Calculations on the first transition state in the aqueous oxidation of the Si-C bond of Si(OH)2F-CH3 (a cluster model of a low-k organosilicate) by H2O2 (3 further explicit waters, etchant at 1 mol/L, multistep oxidation; at this point: Si-O forms and H transfer) with B3LYP-D4/C-PCM yield a length of the Si–C bond to the leaving group of 1.863 Å, an imag. freq. (abs. value) of 486 1/cm, a r(Si–O, forming) of 1.949 Å and a ∠(forming bond, bond to LG) of 87 deg.

With ωB97X-D3(BJ), we obtain for the Ga(CH3)3 + SiF4 → Ga(CH3)2F + SiF3CH3 TS (ligand exchange, gas phase) (on the singlet potential energy surface) a length of the developing silicon–carbon bond of 1.97 Å and a Mayer bond order between the bond-forming Si and C atoms of 0.98.

With B3LYP-D4/C-PCM, we obtain for the first transition state in the aqueous cleavage of the Si-C bond of SiF3-CH2OH (a cluster model of a low-k film, as made or after a plasma) by OH⁻ (3 further explicit waters, etchant at 1 mol/L, associative path; at this point: Si-O forms and H transfer) a length of the Si–C bond to the leaving group of 1.868 Å, an imag. freq. (abs. value) of 76 1/cm, a r(Si–O, forming) of 2.705 Å and a ∠(forming bond, bond to LG) of 79 deg.

With B3LYP-D4/C-PCM, we obtain for the first transition state in the aqueous cleavage of the Si-C bond of Si(OH)3-CH2F (a cluster model of a low-k film, as made or after a plasma) by HF (3 further explicit waters, etchant at 1 mol/L, associative path; at this point: Si-F forms and H transfer) a length of the Si–C bond to the leaving group of 1.887 Å, an imag. freq. (abs. value) of 216 1/cm, a r(Si–F, forming) of 2.331 Å and a ∠(forming bond, bond to LG) of 73 deg.

With B3LYP-D4/C-PCM, we obtain for the first intermediate in the aqueous cleavage of the Si-C bond of Si(OH)3-CH3 (a cluster model of a low-k organosilicate) by acid hydrolysis with H3O⁺ (2 further explicit waters, etchant at 1 mol/L, dissociative path; at this point: with the bond broken and nothing in its place) a length of the Si–C bond to the leaving group of 2.940 Å.

Calculations on the product complex of the gas-phase reaction CoCp2 + SiF(OSiH3)3 → CoCpF + Si(OSiH3)3(cyclo[CHCHCHCHCH]) (doublet; second reactant: a molecular model of a fluoride; surface modeled: silica) with ωB97X-D3(BJ) yield a Si–C distance (bond formed in the reaction) of 1.88 Å and a Mayer bond order of the new Si–C bond made by the reaction of 0.96.

With ωB97X-D3(BJ), we obtain for the transition state of the gas-phase ligand exchange Ni(CH2CHCH2)2 + SiH3N(CH3)2 → Ni(CH2CHCH2)(N(CH3)2) + SiH3CH2CHCH2 (singlet path, step 1 of 2) a Si–C distance (bond formed in the reaction) of 2.05 Å and a Mayer bond order of the new Si–C bond made by the reaction of 0.81.

Calculations on the first transition state in the aqueous cleavage of the Si-C bond of SiF3-CH2Si(OH)3 (a cluster model of SiC or SiCO) by F⁻ (3 further explicit waters, etchant at 1 mol/L, associative path; at this point: Si-O forms and H transfer) with B3LYP-D4/C-PCM yield a length of the Si–C bond to the leaving group of 1.815 Å, an imag. freq. (abs. value) of 45 1/cm, a r(Si–O, forming) of 3.327 Å and a ∠(forming bond, bond to LG) of 80 deg.

With B3LYP-D4/C-PCM, we obtain for the second intermediate in the aqueous cleavage of the Si-C bond of Si(OH)3-CH3 (a cluster model of a low-k organosilicate) by acid hydrolysis with H3O⁺ (4 further explicit waters, etchant at 1 mol/L, dissociative path; at this point: with the bond broken and nothing in its place) a length of the Si–C bond to the leaving group of 3.171 Å.

Calculations on the intermediate in the aqueous cleavage of the Si-C bond of Si(OH)3-CH2SiH3 (a cluster model of SiC or SiCO) by water (6 further explicit waters, in pure water, associative path; at this point: adduct) with B3LYP-D4/C-PCM yield a length of the Si–C bond to the leaving group of 1.870 Å.

With B3LYP-D4/C-PCM, we obtain for the second transition state in the aqueous cleavage of the Si-C bond of SiF3-CH2SiH3 (a cluster model of SiC or SiCO) by two HF (3 further explicit waters, etchant at 1 mol/L, its parts already together, associative path; at this point: Si-F forms, Si-C breaks and H transfer) a length of the Si–C bond to the leaving group of 1.981 Å, an imag. freq. (abs. value) of 863 1/cm, a r(Si–F, forming) of 2.869 Å and a ∠(forming bond, bond to LG) of 61 deg.

With ωB97X-D3(BJ), we obtain for the reactant complex of the gas-phase reaction Ru(cyclo[CHCHCHCHN])(EtCp) + SiH(OSiH3)3 → RuH(cyclo[CHCHCHCHN]) + Si(OSiH3)3(cyclo[C(CH2CH3)CHCHCHCH]) (singlet; second reactant: a molecular model of a hydride; surface modeled: silica) a Si–C distance (bond formed in the reaction) of 4.62 Å and a Mayer bond order of the new Si–C bond made by the reaction of 0.00.